Simulation summary

Formula, Space group, System, Theory, Remark, Result, experimental value
(110)-oriented monoclinic C1 Hf2 N3 Nb2 surface, P2/m, 13.3 Å slab, PBEsol, -, surface energy per unit area 2.33 J/m2, -
monoclinic Ni-Ru-Cu-Al compound NiRu₂Cu₂Al₅, Cm, -, PET-OMat-S (machine-learned potential), -, bulk elastic modulus 136 GPa, -
Pd3Ni4, R3m, "(11-20) surface, 5.2 Å film", r²SCAN, -, net magnetization 0.64 μ_B/atom, -
L12 Ni₃Si, -, "substitutional titanium impurity at the silicon site, sublattice concentration 1/8", HSE06, -, ΔE_sub 0.05 eV, -
Ti6CSb2, Fm-3m, -, PET-MAD-S 1.6 (machine-learned potential), -, E_form -0.58 eV/atom, -
Ti2NbRu6Al3, C2/m, "neutral Ru vacancy (next to 4 Al, 1 Nb and 3 Ti), 24-atom cell", HSE06, -, D(E) averaged from about 0.4 eV below to about 0.4 eV above EF 0.389 states/eV per atom, -
hexagonal As1 C1 Nb1 Ti1, P6₃mc, "neutral native arsenic interstitial, calculated in a cell of 32 atoms", rVV10, -, D(E) averaged from about 0.4 eV below to about 0.4 eV above EF 0.359 states/eV per atom, -
tetragonal silver copper thallium chloride AgCuTl₂Cl₆, I4/mmm, "substitutional lead impurity at the thallium site, sublattice concentration 1/8", PBEsol, -, D(E) averaged from about 0.4 eV below to about 0.4 eV above EF 0.258 states/eV per atom, -
Sc2AuGa3, P3m1, -, HSE06, -, D(E) averaged from about 0.2 eV below to about 0.2 eV above EF 0.179 states/eV per atom, -
triclinic hafnium titanium nitride HfTi₂N₃, P-1, "neutral vacant titanium site (site 2 of 2), calculated in a cell of 24 atoms", r²SCAN, -, mean radial displacement of the defect's first coordination shell (positive outward) 0.092 Å; displacement d_max of the most displaced host atom 0.124 Å, -
(100)-oriented orthorhombic calcium tin oxide CaSnO₃ surface, Pnma, 11.4 Å slab, PET-OMat-S (machine-learned potential), -, surface energy per unit area 1.16 J/m2, -
HfTiMo2N2, Imma, -, AM05, doubtful: it includes the strain energy of another functional's geometry, E_form -1.29 eV/atom, -
Hf4CuZn, P4/mmm, "(110) surface, 4.5 Å film", TM, -, D(E) averaged from about 0.2 eV below to about 0.2 eV above EF 1.315 states/eV per atom, -
CaPb2Te3, -, "(010) film, about 10 Å thick", SCAN+rVV10, -, conduction band minimum below the vacuum level 3.50 eV, -
tetragonal yttrium copper telluride Y₅CuTe₄, I4/m, -, PBEsol, without LO-TO splitting, maximum zone-center phonon frequency (no LO-TO splitting) 181 cm^-1, -
Mg4As3, I-43d, "Pb substituting for Mg, 1 in 16", r²SCAN, -, D(E) averaged from about 0.4 eV below to about 0.4 eV above EF 0.473 states/eV per atom, -
rhombohedral S2 Se1 Y4, R-3m, -, r²SCAN, -, cell length a 3.907 Å; unit-cell parameter c 38.45 Å, -
2H-GaP, -, "substitutional bromine impurity at the phosphorus site, sublattice concentration 1/18", r²SCAN+SOC, doubtful: it includes the strain energy of another functional's geometry, ΔE_sub 2.63 eV, -
D019 MoCo₃, -, "substitutional tungsten impurity at the cobalt site, sublattice concentration 1/18", SevenNet-l3i5 (machine-learned potential), -, ΔE_sub 0.59 eV, -
orthorhombic Cu-Al compound Cu₃Al, Immm, -, PBEsol, -, D(E) averaged from about 0.4 eV below to about 0.4 eV above EF 0.270 states/eV per atom; Hill-averaged shear modulus GH 46.28 GPa; Young's modulus (Voigt–Reuss–Hill average) 126.0 GPa; νH 0.362; longitudinal wave velocity of the polycrystalline aggregate 5.325 km s⁻¹; transverse acoustic velocity vT in polycrystalline form 2.478 km s⁻¹, "Cu3Al (bcc, Im-3m): Young's modulus 81.4 GPa (polycrystal, 873 K)"
Y2Co3Ge, R-3m, "neutral C interstitial, 24-atom cell", TM, -, spin polarization near the Fermi level -9.93 %; net spin magnetization integrated over the cell 2.425 μ_B; maximum spin magnetic moment on a single atom 1.026 μ_B, -
cubic Pd-Al compound Pd₇Al, Fm-3m, "neutral vacant palladium site (next to 2 Al and 10 Pd), Al-rich environment, 32 atoms per supercell", BLYP, doubtful: it includes the strain energy of another functional's geometry, E_f -0.10 eV, -
tetragonal Nb-Au compound Nb₃Au₂, I4/mmm, "substitutional lutetium impurity at the niobium site (next to 5 Au and 9 Nb), sublattice concentration 1/15", PET-MAD-S 1.6 (machine-learned potential), -, ΔE_sub -0.66 eV, -
orthorhombic magnesium cadmium copper oxide MgCdCu₂O₄, Cmmm, -, HSE06, "doubtful: a missing or small moment may come from starting with too little spin, or none", theoretical bandgap energy 0.00 eV, -